{"compound": "B2Al2NP3", "space_group": "P3m1", "method": "r²SCAN", "formation enthalpy [eV/atom]": -0.54}
{"compound": "CdTa2O6", "space_group": "P42/mnm", "method": "HSE06", "formation enthalpy [eV/atom]": -2.59}
{"compound": "NbZrW2C4", "space_group": "Imma", "system": "Imma site ordering, fraction of unlike pairs = 62%", "method": "SCAN+rVV10", "remark": "doubtful: it includes the strain energy of another functional's geometry", "formation enthalpy [eV/atom]": -0.25}
{"compound": "stannite Cu2ZnSiTe4", "method": "r²SCAN", "formation enthalpy [eV/atom]": -0.23}
{"compound": "Cu2ZnSiS3Te", "space_group": "P1", "method": "r²SCAN", "remark": "doubtful: it includes the strain energy of another functional's geometry", "formation enthalpy [eV/atom]": -0.52}
{"compound": "Ti2SiCrC4", "space_group": "P3m1", "method": "HSE06", "formation enthalpy [eV/atom]": 0.01}
{"compound": "mitrofanovite Pt3Te4", "method": "rev-vdW-DF2", "remark": "doubtful: two programs disagree under rev-vdW-DF2", "formation enthalpy [eV/atom]": -0.35}
{"compound": "CsK5P2", "space_group": "P3m1", "method": "PET-OMat-S (machine-learned potential)", "formation enthalpy [eV/atom]": -0.21}